| Crystal | Space group | Theory | Mean distance from Sr to its 7 nearest neighbours [Å] |
|---|---|---|---|
| orthorhombic SnCaSrO₄ | Pmc2₁ | r²SCAN | 2.546 |